First-principles data

gaseous CBr3⁻, singlet, anion of: tribromomethyl radical / ωB97X-D3(BJ) / zero-point vibrational energy 0.124 eV